DFT results

Crystal; Space group; System; Method; Remark; Result
ordered Ba₀.₅Sr₀.₅F; -; (112̄0) thin film, around 9 Å in thickness, indices relative to the ordered structure's axes, outermost Ba exchanged for Mg; DFT (r2SCAN); -; density of states within about 0.2 eV of the Fermi level 0.391 states/eV per atom
In2MnZr2S6; C2/m; (010) surface, 5.4 Å film; HISS; not the ground state; net magnetic moment 0.27 μB per atom
Nb₂MnPd; P4/mmm, #123; (110) face, 8.1 Å thick film; BLYP; -; work function 3.50 eV
BiIn₂SbTe₆; -; neutral In antisite on the Te site (site 4 of 6) in a sheet, cell size N_atoms = 20; DFT-LDA; doubtful; work function 4.96 eV
CoCrP₂; P2₁/m, #11; (001) face, 5.8 Å thick film; DFT (r2SCAN); -; "mean distance to the nearest neighbour 2.253 Å; distance between the film's outermost nuclei 5.279 Å; shortest distance between two atoms 2.189 Å"
Zr₂TaSe₅Te; P1, #1; neutral Ta self-interstitial, vs. pure elements, 36 atoms/cell; rVV10; -; formation energy 0.58 eV
Ti₂PBi; P6₃/mmc, #194; -; DFT (PBEsol); -; theoretical band gap 0.00 eV
Sr₃In₂P₄; Pnnm, #58; -; DFT-LDA; doubtful: it includes the strain energy of another functional's geometry; formation energy -0.86 eV per atom
PbZr₃O₇; P2₁/m, #11; -; SevenNet-l3i5+D3(BJ) (machine-learned potential); -; volume 15.1 Å³ per atom
ScHfIrPd; F-43m; (110) surface, 6.9 Å film; vdW-DF-C09; -; density of states within about 0.2 eV of the Fermi level 0.715 states/eV per atom
Li3Au8; C2/m; -; PET-OMAD-S (machine-learned potential); -; volume 15.9 Å³ per atom
Ga₆N₂As₃Sb; Pmm2, #25; -; DFT (r2SCAN); -; volume 19.1 Å³ per atom
Ba₄SbTe₂Br; I4/mmm, #139; (100) face, 3.4 Å thick film; HISS; -; theoretical smallest direct gap 1.461 eV
Mg2AgAlS4; I-42m; (100) surface, 5.7 Å film; hybrid DFT (HSE06); -; surface energy 0.84 J/m²
Nb₂CoSi₂; C2/m, #12; (010) face, 7.3 Å thick film; DFT (r2SCAN); -; "mean distance to the nearest neighbour 2.360 Å; distance between the film's outermost nuclei 6.006 Å; shortest distance between two atoms 2.147 Å"
MnGaGe; I4/mmm, #139; (001) face, 11.5 Å thick film; DFT (PBEsol); -; work function 4.78 eV
Ag2ZnAsS4; I-4; Ge substituting for As, 1 in 4; DFT (PBEsol); -; substitution energy -1.54 eV
Sr₂Pd₄P₃; I4̄m2, #119; -; DFT (r2SCAN); -; formation energy -0.97 eV per atom
PtS₂; -; Fe atom occupying a Pt lattice site in a sheet, 8.33% Fe substitution; HSEsol; doubtful; ionization potential 6.91 eV
La₂CoAlO₆; R3̄, #148; -; MACE-MPA-0 (machine-learned potential); -; bulk modulus 139 GPa
Sc₃HfCu₂; P4/mmm, #123; -; DFT (PBEsol); -; theoretical band gap 0.00 eV
Nb₆Mo₅Co; Immm, #71; -; PET-OMat-S (machine-learned potential); -; bulk modulus 205 GPa
Fe₅Al₆; C2/m, #12; Cr atom occupying a Fe lattice site (8-fold site), site fraction 1/15; AM05; -; "density of states within about 0.4 eV of the Fermi level 0.963 states/eV per atom; spin polarisation near the Fermi level -43.11 %; net spin moment of the cell 13 μB; largest spin moment on one atom 2.373 μB"
Mn2As2O7; C2/m; (110) surface, 15.7 Å film; HSE12; not the ground state; ionization potential 7.29 eV
Ta₂Au; P1̄, #2; -; DFT (PBEsol); doubtful: it relaxed to a cell whose proportions differ from the given one's by over 8%; theoretical band gap 0.00 eV
Hf2TiIr2PdZnIn2; Amm2; -; DFT (r2SCAN); -; formation energy -0.69 eV per atom
Hf₄SSe₃Te₄; Pm, #6; neutral S antisite on the Te site (site 4 of 4), cell size N_atoms = 24; DFT-LDA; -; theoretical gap between filled and empty levels 0.000 eV
CsYHgSe3; Cmcm; (110) surface, 8.1 Å film; DFT (r2SCAN); -; ionization potential 5.39 eV
Cu₄Zn₃; R3̄, #148; Al atom occupying a Zn lattice site, 16.7% Al substitution; DFT-LDA; -; density of states within about 0.4 eV of the Fermi level 0.240 states/eV per atom
TaCoNiSi₃; R3m, #160; (112̄0) face, 7.7 Å thick film; hybrid DFT (HSE06); doubtful: it includes the strain energy of another functional's geometry; surface energy 2.17 J/m²
SbSe₂; C2/m, #12; -; rev-vdW-DF2; -; mean electron effective mass 0.18 electron masses
RhCo₃; P4/mmm, #123; (110) face, 3.6 Å thick film; DFT (PBEsol); -; net magnetic moment 1.60 μB per atom